Calculated properties

Al<sub>5</sub>Ag [No. 12], (100) slab, 7.0 Å thick film | GGA-PBEsol | γ<sub>surf</sub> 0.9 J m-2
SiTiN<sub>2</sub> [No. 166], (11-20) slab, 6.9 Å thick film | SevenNet-l3i5 (machine-learned potential) | γ<sub>surf</sub> 2.2 J m-2
IrLaGe<sub>3</sub> [No. 107], (100) slab, 4.5 Å thick film | GGA-PBE | γ<sub>surf</sub> 1.0 J m-2
alpha-cristobalite SiO<sub>2</sub> [No. 96], (100) slab, 5.1 Å thick film | DFT-LDA (remark: doubtful: it includes the strain energy of another functional's geometry) | γ<sub>surf</sub> 0.8 J m-2; vs expt.: SiO2 (phase not stated): mean surface energy = 0.287 J/m²
Ag<sub>2</sub>NaSbS<sub>4</sub> [No. 121], (100) slab, 15.2 Å thick film | DFT-LDA | γ<sub>surf</sub> 0.4 J m-2
rhombohedral LaOF, (0001) slab, 6.7 Å thick film | GGA-PBEsol | γ<sub>surf</sub> 0.9 J m-2
trirutile MgSb<sub>2</sub>O<sub>6</sub>, (100) slab, 7.0 Å thick film | r²SCAN | γ<sub>surf</sub> 1.5 J m-2
Zn<sub>3</sub>SSe<sub>2</sub> [No. 36], (100) slab, 17.6 Å thick film | revPBE (remark: doubtful: it includes the strain energy of another functional's geometry) | γ<sub>surf</sub> 0.2 J m-2
CoNi [R-3m], (10-10) surface, 5.6 Å film | SevenNet-l3i5 (machine-learned potential) | γ<sub>surf</sub> 2.6 J m-2
Cu3Au-type Ni<sub>3</sub>Pt, (111) slab, 8.4 Å thick film | GGA-PBE | γ<sub>surf</sub> 1.8 J m-2
Cu2O [Pn-3m], (111) surface, 4.9 Å film | PBEsol+U (remark: doubtful: it includes the strain energy of another functional's geometry) | γ<sub>surf</sub> 0.9 J m-2
SnO<sub>2</sub> [No. 61], (010) slab, 4.8 Å thick film | MACE-MPA-0 (machine-learned potential) | γ<sub>surf</sub> 1.0 J m-2
GeSiO4 [Cmmm], (100) surface, 12.1 Å film | MACE-MPA-0+D3(BJ) (machine-learned potential) | γ<sub>surf</sub> 1.5 J m-2
NbTiO<sub>4</sub> [No. 65], (100) slab, 13.2 Å thick film | DFT-LDA (remark: doubtful: it includes the strain energy of another functional's geometry) | γ<sub>surf</sub> 1.1 J m-2
PdMnTe<sub>2</sub> [No. 164], (11-20) slab, 6.2 Å thick film | GGA-PBEsol | γ<sub>surf</sub> 0.6 J m-2
CoPdNiSi6 [Imm2], (100) surface, 3.8 Å film | MACE-MPA-0 (machine-learned potential) | γ<sub>surf</sub> 1.2 J m-2
AlGa<sub>2</sub>InP<sub>4</sub> [No. 8], (010) slab, 9.8 Å thick film | DFT-LDA (remark: doubtful: it includes the strain energy of another functional's geometry) | γ<sub>surf</sub> 0.8 J m-2
Al<sub>6</sub>As<sub>2</sub>PSb<sub>3</sub> [No. 8], (010) slab, 18.7 Å thick film | GGA-PBE (remark: doubtful: it includes the strain energy of another functional's geometry) | γ<sub>surf</sub> 0.5 J m-2
Al<sub>3</sub>Y<sub>2</sub>As<sub>2</sub> [No. 12], (001) slab, 7.0 Å thick film | DFT-LDA (remark: doubtful: it includes the strain energy of another functional's geometry) | γ<sub>surf</sub> 0.8 J m-2
Mg<sub>2</sub>Au<sub>3</sub> [No. 164], (0001) slab, 5.6 Å thick film | r²SCAN (remark: doubtful: it includes the strain energy of another functional's geometry) | γ<sub>surf</sub> 0.7 J m-2
orthorhombic PtSi, (100) slab, 11.2 Å thick film | GGA-PBEsol | γ<sub>surf</sub> 1.7 J m-2
rock-salt KCl, (001) slab, 15.6 Å thick film | WC (remark: doubtful: it includes the strain energy of another functional's geometry) | γ<sub>surf</sub> 0.1 J m-2; vs expt.: surface energy = 0.11 J/m² ((001) face, extrapolated to 0 K, cleavage or contact angle)
RhNiAs [P4/nmm], (100) surface, 8.9 Å film | GGA-PBE (remark: doubtful: it includes the strain energy of another functional's geometry) | γ<sub>surf</sub> 1.4 J m-2
GeSiC<sub>2</sub> [No. 160], (11-20) slab, 9.5 Å thick film | GGA-PBE (remark: doubtful: it includes the strain energy of another functional's geometry) | γ<sub>surf</sub> 1.7 J m-2
FeLiAs [No. 129], (100) slab, 3.8 Å thick film | PET-OMat-S (machine-learned potential) | γ<sub>surf</sub> 1.0 J m-2
TiHfGe<sub>2</sub>Si<sub>2</sub> [No. 5], (100) slab, 4.4 Å thick film | GGA-PBE (remark: doubtful: it includes the strain energy of another functional's geometry) | γ<sub>surf</sub> 1.3 J m-2
Bi<sub>2</sub>GaIn [No. 137], (001) slab, 9.9 Å thick film | SevenNet-l3i5 (machine-learned potential) | γ<sub>surf</sub> 0.1 J m-2
Zn<sub>2</sub>Mg<sub>3</sub>O<sub>5</sub> [No. 12], (100) slab, 13.1 Å thick film | GGA-PBE | γ<sub>surf</sub> 2.4 J m-2
α-KBH<sub>4</sub> [No. 216], (001) slab, 10.0 Å thick film | DFT-LDA | γ<sub>surf</sub> 0.2 J m-2
hcp Y [P63/mmc], (10-10) surface, 6.2 Å film | GGA-PBE (remark: doubtful: it includes the strain energy of another functional's geometry) | γ<sub>surf</sub> 0.9 J m-2
GaLiAsI [No. 160], (11-20) slab, 8.3 Å thick film | r²SCAN (remark: doubtful: it includes the strain energy of another functional's geometry) | γ<sub>surf</sub> 0.4 J m-2
Li<sub>3</sub>N [No. 191], (10-10) slab, 12.5 Å thick film | GGA-PBEsol | γ<sub>surf</sub> 0.6 J m-2